Calculations on Ge$_{3}$Si$_{2}$ in #166 (+3% isotropic strain within the (0001) plane) with PET-OMAD-S (machine-learned potential) yield a volume of 22.5 Å³ per atom. With DFT-LDA, we obtain for SnGeO2 in P4mm (-3% biaxial strain in the (001) plane) a volume of 14.1 Å³ per atom.